Compound, Symmetry, Theory, Remark, Mixing energy relative to WSnTe4 and WSnSe4 in the Imma structure [meV per atom]
Se2SnTe2W, P-1, DFT (PBEsol), doubtful: the cell and its end members may not have kept one structure, 1.219